Calculated properties

Crystal & Symmetry & Case & Functional & Result \\
\hline
inverse trirutile Cr2WO6 & P42/mnm & - & HSE & calculated lowest direct bandgap 3.08 eV \\
GaFe$_{8}$ & P-3m1, No. 164 & (11-20) face & r²SCAN & surface energy γ 2.3 J/m² \\
Ir$_{4}$BaSb$_{12}$ & Im-3, No. 204 & - & r²SCAN & calculated density 9.34 g cm⁻³; signed distance to the hull of all other phases (positive above) 53 meV per atom; atomisation energy per atom 4.03 eV/atom; total density of states (TDOS) at E$_{F}$ 0.67 per eV per atom \\
Ti$_{3}$Y$_{2}$Cs$_{2}$O$_{10}$ & C2/c, No. 15 & - & r2SCAN+U+rVV10 & bulk modulus K 78 GPa \\
CaAgTlIn & Pnma & (001) surface & the study of adsorption in HSE06 (starting from r2SCAN's structures) & ΔE_H* (HSE06) 0.10 eV; ΔE$_{ads}$(CO) at the HSE06 level -0.47 eV; difference in adsorption energy (H minus CO) at the HSE06 level 0.57 eV \\
Fe$_{4}$NdB & P6/mmm, No. 191 & - & r²SCAN & elastic shear modulus 77 GPa; Young modulus 193 GPa \\
SnSbTe$_{3}$ & P2$_{1}$/m, No. 11 & - & r2SCAN+rVV10 & calculated density 6.40 g cm⁻³; signed distance to the hull of all other phases (positive above) 8 meV per atom; atomisation energy per atom 2.93 eV/atom; total density of states (TDOS) at E$_{F}$ 0.47 per eV per atom \\
Sc$_{2}$AuAgO$_{4}$ & P-6m2, No. 187 & - & r²SCAN & calculated band-gap energy 1.8 eV \\